| Crystal | Symmetry | System | Method | Result | expt. |
|---|---|---|---|---|---|
| Nb3VWC5 | R3m | - | PET-OMat-S (machine-learned potential) | minimum optical phonon frequency ω_min at the Γ point (imaginary modes negative) 64.28 cm^-1 | - |
| ordered Hf0.5Ti0.5Si2 | Amm2 | +1.5% strain applied along the [100] axis | LDA (VWN) | calculated VBM–CBM gap 0.0 eV | - |
| NiAs-type MnSe | P63/mmc | +2% biaxial strain in the (0001) plane, other dimensions held | DFT (LDA) | highest spin magnetic moment among all atomic sites 3.986 μB; total energy per atom referenced to zero strain 6.363 meV per atom; avg. in-plane stress (+ = tension) 2.735 GPa | - |
| wurtzite cadmium sulfide | - | - | DFT-PBEsol | formation energy -0.6 eV atom⁻¹ | formation enthalpy -144 kJ/mol (298 K) |